vdW-DF2 run on AlCl₃(ads) on TiN(111) with NH termination, one NH on every next nitrogen lattice site, adsorbed as the whole molecule, 1.08 per square nanometre (remark: not checked against measurements; an idealized termination; counts from the monomer, though the vapour can be largely dimers; a bond of the surface opens) finished: adsorption energy, negative when adsorption is favourable = -1.74 eV
RPBE-D3//r²SCAN+rVV10 run on EtCOOH adsorbed on hydroxylated α-Al2O3(0001), with 15.3 bridging OH per nm², adsorbed as the whole molecule, 0.73 per square nanometre (remark: not checked against measurements) finished: adsorption energy, negative when adsorption is favourable = -0.94 eV
RPA+rSE@PBEsol//r²SCAN+rVV10 run on HfCl₄ adsorbed on a β-Si₃N₄(0001) surface terminated with 6.0 OH nm⁻² and 6.0 NH nm⁻², adsorbed as the whole molecule, 0.67 per square nanometre (remark: not checked against measurements; the surface is metastable, as it has a lower form; a bond of the surface opens) finished: adsorption energy, negative when adsorption is favourable = -1.42 eV
ωB97M-V//r²SCAN+rVV10 run on CH3COOH* on bare GaAs(110), adsorbed as the whole molecule, 0.74 per square nanometre (remark: the same calculation in r2SCAN+rVV10 missed its lab check) finished: adsorption energy, negative when adsorption is favourable = -1.10 eV
RPBE-D3//r²SCAN+rVV10 run on AlMe2Cl adsorbed on fluorinated bixbyite In2O3(111), with 10.1 F per nm², coverage 0.56 per nm², intact (remark: not checked against measurements; one of several forms of this termination; counts from the monomer, though the vapour can be largely dimers; a bond of the surface opens) finished: adsorption energy, negative when adsorption is favourable = -1.90 eV
RPBE//rev-vdW-DF2 run on atomic F adsorbed on Ru/Si-terminated CsCl-type RuSi(110) (remark: the same calculation in rev-vdW-DF2 missed its lab check) finished: surface binding energy of the adsorbate, E_b (negative if bound) = -4.31 eV, formation energy w.r.t. HF(g) + H₂(g) = -0.63 eV
rev-vdW-DF2 run on pyridine adsorbed on bare Rh(111), coverage 1.01 per nm², intact (remark: the same calculation in r2SCAN+rVV10 missed its lab check) finished: adsorption energy, negative when adsorption is favourable = -2.33 eV
RPBE-D3//r²SCAN+rVV10 run on atomic H adsorbed on GaN(0001), with H on three in four of the top Ga atoms, coverage of 0.95 nm⁻² (remark: not checked against measurements; the slab has an unscreened polarization field; at best metastable, as a reacted form is lower in r2SCAN+rVV10; a bond of the surface opens) finished: adsorption energy, negative when adsorption is favourable = -1.20 eV, adsorption energy with respect to 1/2 H₂(g) = 1.09 eV
r²SCAN+rVV10 run on butanal adsorbed on Si(100)-(2×1), with one Cl on each dimer atom, adsorbed as the whole molecule, 0.85 per square nanometre (remark: not checked against measurements; at best metastable, as a reacted form is lower in r2SCAN+rVV10) finished: adsorption energy, negative when adsorption is favourable = -0.31 eV
r²SCAN+rVV10 run on TiCl₄(ads) on clean Ir(111), adsorbed as the whole molecule, 0.98 per square nanometre (remark: this method missed its lab check) finished: adsorption energy, negative when adsorption is favourable = -2.36 eV
rev-vdW-DF2 run on MoOCl₃* on B-precovered Mo(110), 23.2 B nm⁻², slab area 1.12 × 10⁻¹⁴ cm² per cell (remark: this method missed its lab check on clean surfaces) finished: surface binding energy of the adsorbate, E_b (negative if bound) = -3.41 eV
RPBE//rev-vdW-DF2 run on Al(CH3CH(CH2)CH3)2(EtCp) adsorbed on Al-terminated RuAl(100) (remark: the same calculation in rev-vdW-DF2 missed its lab check) finished: surface binding energy of the adsorbate, E_b (negative if bound) = 0.08 eV, energy of formation from Al(s), CH₄(g) and H₂(g) = 14.57 eV
r²SCAN+rVV10 run on AlHMe2 adsorbed on bare cubic TaN(100), distorted, coverage 0.65 per nm², intact (remark: this method missed its lab check; the thin slab distorts; counts from the monomer, though the vapour can be largely dimers; the surface is metastable, as it has a lower form) finished: adsorption energy, negative when adsorption is favourable = -2.92 eV
rev-vdW-DF2 run on HCN/Co(0001) (remark: this method missed its lab check) finished: surface binding energy of the adsorbate, E_b (negative if bound) = -1.91 eV, formation energy referenced to gas-phase CH₄, NH₃ and H₂ = 1.30 eV
ωB97M-V//r²SCAN+rVV10 run on GaMe3 adsorbed on bare Ge(100), with buckled dimers (p(2×2)), adsorbed as the whole molecule, 0.78 per square nanometre (remark: the same calculation in r2SCAN+rVV10 missed its lab check; distant slab atoms move, so it may depend on the cell's size; at best metastable, as a reacted form is lower in r2SCAN+rVV10) finished: adsorption energy, negative when adsorption is favourable = -0.49 eV
rev-vdW-DF2//r²SCAN+rVV10 run on ZrCl₄ on a fluorinated β-Ga₂O₃(010) slab with 2.9 terminal and 8.7 bridging F per square nanometre, adsorbed as the whole molecule, 0.73 per square nanometre (remark: not checked against measurements; the surface is metastable, as it has a lower form; a bond of the surface opens) finished: adsorption energy, negative when adsorption is favourable = -1.68 eV
HSE06-D3//r²SCAN+rVV10 run on SOCl₂ on partially silylated alpha-cristobalite SiO₂(101) with 2.4 OSiMe3 and 2.4 OH per nm², adsorbed as the whole molecule, 0.61 per square nanometre (remark: not checked against measurements; distant slab atoms move, so it may depend on the cell's size; one of several forms of this termination; at best metastable, as a reacted form is lower in r2SCAN+rVV10) finished: adsorption energy, negative when adsorption is favourable = -0.56 eV
RPA@PBEsol//r²SCAN+rVV10 run on MeNH2 adsorbed on hydroxylated anatase TiO2(001), with 4.7 terminal OH per nm², adsorbed as the whole molecule, 0.78 per square nanometre (remark: not checked against measurements; the real surface's reconstruction is left out; at best metastable, as a reacted form is lower in r2SCAN+rVV10) finished: adsorption energy, negative when adsorption is favourable = -0.98 eV
optB88-vdW//rev-vdW-DF2 run on adsorbed AlH₂I on Al/Ni-terminated NiAl(110) (remark: the same calculation in rev-vdW-DF2 missed its lab check) finished: surface binding energy of the adsorbate, E_b (negative if bound) = -2.00 eV, energy of formation from Al(s), HI(g) and H₂(g) = -2.25 eV
r²SCAN+rVV10 run on ZrCl4 adsorbed on bare Ru(0001), coverage 0.99 per nm², intact (remark: this method missed its lab check) finished: adsorption energy, negative when adsorption is favourable = -3.24 eV
ωB97M-V//r²SCAN+rVV10 run on CF₃COOH on fluorinated monoclinic HfO₂(-111) with 18.3 F/nm², adsorbed as the whole molecule, 0.76 per square nanometre (remark: not checked against measurements; the surface is metastable, as it has a lower form; a bond of the surface opens) finished: adsorption energy, negative when adsorption is favourable = -1.21 eV
r²SCAN+rVV10//rev-vdW-DF2 run on HBr on Si-terminated C54-TiSi₂(111) (remark: the same calculation in rev-vdW-DF2 missed its lab check) finished: surface binding energy of the adsorbate, E_b (negative if bound) = -0.26 eV
rev-vdW-DF2 run on HCN/Ni(111) (remark: this method missed its lab check) finished: surface binding energy of the adsorbate, E_b (negative if bound) = -1.70 eV, formation energy referenced to gas-phase CH₄, NH₃ and H₂ = 1.51 eV
rev-vdW-DF2//r²SCAN+rVV10 run on octafluorocyclobutane adsorbed on hydroxylated monoclinic ZrO2(-111), with 4.5 bridging OH per nm², adsorbed as the whole molecule, 0.75 per square nanometre (remark: not checked against measurements) finished: adsorption energy, negative when adsorption is favourable = -0.42 eV
ωB97M-V//r²SCAN+rVV10 run on MeOH adsorbed on a free monolayer of WS2, adsorbed as the whole molecule, 0.72 per square nanometre (remark: not checked against measurements) finished: adsorption energy, negative when adsorption is favourable = -0.26 eV
r²SCAN+rVV10//rev-vdW-DF2 run on CoH(PF3)4 adsorbed on Si-terminated CoSi2(111) (remark: the same calculation in rev-vdW-DF2 missed its lab check) finished: surface binding energy of the adsorbate, E_b (negative if bound) = -0.61 eV, formation energy relative to Co(s), HF(g), PH₃(g) and H₂(g) = -9.04 eV
rev-vdW-DF2 run on adsorbed Al(CH₃)BrCl on Al-terminated Al₃Ti(110) (remark: this method missed its lab check) finished: surface binding energy of the adsorbate, E_b (negative if bound) = -1.82 eV, ΔE_f (vs. Al(s), HBr(g), CH₄(g), HCl(g), H₂(g)) = -3.34 eV
optB88-vdW//rev-vdW-DF2 run on HCl on Al-terminated theta-phase CuAl₂(001) with a preadsorbed chlorine density of 9.6 × 10¹⁴ atoms/cm², slab area 1.46 × 10⁻¹⁴ cm² per cell (remark: the same calculation in rev-vdW-DF2 missed its lab check on clean surfaces; the surface itself rearranges; the layer has a lower arrangement that the search missed; may include a further rebuilding of the surface) finished: surface binding energy of the adsorbate, E_b (negative if bound) = -0.49 eV
rev-vdW-DF2//r²SCAN+rVV10 run on WF₆ on the bare AlN(10-10) surface, adsorbed as the whole molecule, 1.08 per square nanometre (remark: not checked against measurements; partly dissociated, with a bond stretched by over 18%; at best metastable, as a reacted form is lower in r2SCAN+rVV10) finished: adsorption energy, negative when adsorption is favourable = -3.51 eV